Simulation summary

Calculations on MnFe4Pt2Ni [P2/m, No. 10] (Pmmm order) with PBEsol (remark: doubtful: it relaxed to a cell whose proportions differ from the given one's by over 8%) yield a magnetization M of 1.0 μB/atom.

With r2SCAN, we obtain for Sr2LuFeO6 [Fm-3m, No. 225] (remark: not the ground state) a formation enthalpy of -2.8 eV atom⁻¹.

Calculations on Sc3RhNi2Ge3 [Amm2, No. 38] (+4.5% shear strain between [001] and [010]) with PBEsol yield a density of states within about 0.2 eV of the Fermi energy of 0.503 states/eV per atom, an E_strain of 7.734 meV atom⁻¹ and a shear stress τ of 3.556 GPa.

Calculations on FePd2Ni [P2/m, No. 10] (at 12 GPa) with PBEsol yield a longest Pd–X distance (X = first-shell neighbor) of 2.629 Å and a ΔV/V_0 of -5.043 %.

With r2SCAN, we obtain for Mn2MoN [P-6m2, No. 187] a mean atomic volume of 11 Å3/atom.

Calculations on Zr2Ta4Mo2Si3Ge [C2, No. 5] with N12 yield a formation enthalpy of -0.6 eV atom⁻¹.

Calculations on UBi2O6 [P-3m1, No. 164] (+3% biaxial strain in the (0001) plane) with r²SCAN+D4 yield a mean atomic volume of 14 Å3/atom.

Calculations on C7H4BrNO [P21, No. 4] (at 4 GPa) with HSE06+D3 yield a calculated band gap of 3.4 eV.

With HSE06, we obtain for ScCuV2O7 [C2, No. 5] a mean Cu-site bond distance (CN = 4) of 2.178 Å.

With PBEsol, we obtain for MgHfPtZn [P-42m, No. 111] a calculated band gap of 0.0 eV.

Calculations on LiYbCd [P-6m2] with MACE-MPA-0 (machine-learned potential) yield a formation enthalpy of -0.2 eV atom⁻¹.

Calculations on In3Ga2P4As [I-4m2] with PBEsol yield a mean atomic volume of 24 Å3/atom.